a-InGaZnO₄, In atom (neighbours O at 1.98, 2.26, 2.35, 2.39 and 2.51 Å; H at 1.79 Å; nearest metal Ga at 3.10 Å; 1.79 Å from the defect) at an O vacancy holding two H (charge +2; as one H on metal and a hydroxyl; the missing O was bonded to 3 In and 1 Zn; nearest metals In at 2.0 Å, In at 2.3 Å, In at 2.4 Å, Zn at 2.4 Å and Zn at 3.0 Å) by HSE06 ΔSCF on r²SCAN geometries (remark: not checked against measurements; a learned potential made the glass; without the cell's charged background, about 0.2 eV higher per unit of positive charge) => core-level In 3d binding-energy shift (relative to its element's mean in the defect-free film) 0.48 eV